r2SCAN run on Zn transport along the (11-21)/[1-100] symmetric tilt grain boundary in hexagonal close-packed Ru (remark: this method missed its lab check) finished: relative stability of substitutional Zn (energy above the lowest-energy Zn state there) = 0.00 eV, relative energy of the substitutional Zn–vacancy pair on Ru sites, referenced to the most stable Zn state there = 1.77 eV